Cs3Sr2Cl7 [I4/mmm]
functional: DFT-r2SCAN
electronic permittivity by r2SCAN: 2.38

NaInTe2 [I-42d, No. 122]
functional: DFT-r2SCAN
electronic permittivity by r2SCAN: 5.73

montroydite (HgO) [Pnma]
functional: DFT-r2SCAN
electronic permittivity by r2SCAN: 5.56

NaLiS [P4/nmm, No. 129]
functional: DFT-r2SCAN
electronic permittivity by r2SCAN: 3.61

wurtzite zinc oxide [P6_3mc, No. 186]
functional: DFT-r2SCAN
electronic permittivity by r2SCAN: 4.39
lab value: electronic permittivity 3.72 (wurtzite, low temperature)

cesium calcium chloride [P6_3/mmc, No. 194]
functional: DFT-r2SCAN
electronic permittivity by r2SCAN: 2.62

La2NbReN6 [R3, No. 146]
functional: DFT-r2SCAN
electronic permittivity by r2SCAN: 12.28

(H3O)AlF4 [C2/m]
functional: DFT-r2SCAN
electronic permittivity by r2SCAN: 1.90

indium(I) iodide [Cmcm, No. 63]
functional: DFT-r2SCAN
electronic permittivity by r2SCAN: 9.10
lab value: electronic permittivity 7.7

PtSiS [Pca2_1, No. 29]
functional: DFT-r2SCAN
electronic permittivity by r2SCAN: 13.48

tetragonal CsAuBr3 perovskite [I4/mmm]
functional: DFT-r2SCAN
electronic permittivity by r2SCAN: 12.11

Cs2GeI4Br2 [Imm2, No. 44]
functional: DFT-r2SCAN
electronic permittivity by r2SCAN: 5.12

Rb2AlF5 [P4/mmm]
functional: DFT-r2SCAN
electronic permittivity by r2SCAN: 1.86

Ca3N2 [R-3c]
functional: DFT-r2SCAN
electronic permittivity by r2SCAN: 5.99

Ca2CoH5 [I4mm, No. 107]
functional: DFT-r2SCAN
electronic permittivity by r2SCAN: 7.67

sodium metaborate [I-42d, No. 122]
functional: DFT-r2SCAN
electronic permittivity by r2SCAN: 2.67

ZnIn2Te4 [I-4]
functional: DFT-r2SCAN
electronic permittivity by r2SCAN: 8.45

Mg5TeSe3S [P1]
functional: DFT-r2SCAN
electronic permittivity by r2SCAN: 4.36

α-strontium phosphate [R-3m, No. 166]
functional: DFT-r2SCAN
electronic permittivity by r2SCAN: 2.96

tin monoxide [Pbca, No. 61]
functional: DFT-r2SCAN
electronic permittivity by r2SCAN: 6.38

YAgSe2 [P-3m1, No. 164]
functional: DFT-r2SCAN
electronic permittivity by r2SCAN: 8.79

I-copper tungsten sulfide
functional: DFT-r2SCAN
electronic permittivity by r2SCAN: 5.75

Ba3GaSnH5 [R3m, No. 160]
functional: DFT-r2SCAN
electronic permittivity by r2SCAN: 7.53

Te3SeO8 [P-1, No. 2]
functional: DFT-r2SCAN
electronic permittivity by r2SCAN: 4.68